Simulation summary

Task: estimate the LDA result for a (010) slab of intermetallic NbWMo in Fmm2, #42 (thickness t = 11.2 Å).
Answer: work function 4.8 eV

Task: estimate the vdW-DF-cx result for beta-magnesium chloride.
Answer: compression modulus 20 GPa

Q: What does WC give for a (100) slab of ordered In0.8Ga0.2Bi in I-4m2, #119 (thickness t = 4.8 Å)?
A: The electron affinity (EA) is 3.7 eV.

Task: estimate the r2SCAN result for substitutional In on the Ga site (site 2 of 2) in ordered Ga0.5Al0.5As in P1, #1 (1 of 8 replaced).
Answer: computed largest energy gap near the Fermi level 1.624 eV and computed energy of the lowest unoccupied state relative to the highest occupied state 1.624 eV

Task: estimate the LDA result for a neutral H interstitial in BiSbSeTe2 in Cm (30-atom cell, from the pure elements) (remark: doubtful: it includes the strain energy of another functional's geometry).
Answer: ΔEf 0.9 eV

Q: What does LDA give for Ir2NiSi6 (iridium nickel silicide) in Immm, #71?
A: The electronic density of states near the Fermi level (within about 0.2 eV) is 0.251 states/eV per atom.

Q: What does PET-OMAD-S (machine-learned potential) give for substitutional Se on the Te site in hafnium silicon telluride in P4/nmm, #129 (1 of 8 replaced) (remark: doubtful: it includes the strain energy of another functional's geometry)?
A: The substitution energy is -0.8 eV.

Task: estimate the r²SCAN+D3(BJ) result for NbW3Se7S in Pm.
Answer: average distance from Se to its 3 nearest neighbors 2.570 Å and average distance from S to its 3 nearest neighbors 2.506 Å

Q: What does LAK give for BiAsFeAlO6 in R3, #146?
A: The maximum spin magnetic moment on a single atom is 4.183 μ_B.

Q: What does PW91 give for a neutral Cu antisite on the Te site in CuBiOTe in P4/nmm, #129 (32-atom host supercell)?
A: The electronic density of states near the Fermi level (within about 0.4 eV) is 0.211 states/eV per atom.

Q: What does PBE give for a neutral Zr antisite on the Ni site in CuAl2-type Zr2Ni (24-atom host supercell)?
A: The average nearest-neighbor outward relaxation at the defect site is 0.121 Å and the maximum host-atom displacement Δr_max is 0.134 Å.

Task: estimate the SevenNet-l3i5 (machine-learned potential) result for a neutral Al vacancy in aluminium sulfide in R-3c, #167 (30-atom cell, S-rich growth conditions).
Answer: ΔEf 2.3 eV